Calculated properties

Crystal, Space group, System, Functional, Lowest q = 0 optical phonon frequency ν_opt (minus sign if imaginary) [cm^-1]
cubic YAu2Cd, "Fm-3m, No. 225", on the lattice of YAu2In, DFT (r2SCAN), 62.20
hexagonal B3N2Sb, "P-6m2, No. 187", -, rev-vdW-DF2, -475.0
tetragonal Cs2GeSnCl6, "P4/mmm, No. 123", -, DFT (PBEsol), -149.0
orthorhombic Hf3ZrC3P, "Pmmm, No. 47", -, MACE-MPA-0 (machine-learned potential), 72.60
cubic ordered Rb0.5K0.5Au, "Fm-3m, No. 225", -, DFT (r2SCAN), 33.97
monoclinic TaTiGeSi3, "C2, No. 5", -, PET-MAD-S 1.6 (machine-learned potential), 136.4
rhombohedral ordered AlAs0.5Sb0.5, "R3m, No. 160", +3.6% shear strain between [0001] and [1-100], PBEsol+D3(BJ), 54.34
Ta5SiC6, P31m, -, MACE-MPA-0 (machine-learned potential), 73.92
MoSTe, R3m, +3.6% biaxial strain in the (0001) plane, rev-vdW-DF2, 156.6
Li5NCl2, R-3m, at 6 GPa, DFT (PBEsol), 130.9
monoclinic AsSbSeTe2, "P2_1/m, No. 11", -, PET-OMAD-S+D3(BJ) (machine-learned potential), 53.55
trigonal Al3AsSb2, "P3m1, No. 156", -3% biaxial strain in the (10-10) plane, DFT (PBEsol), 37.57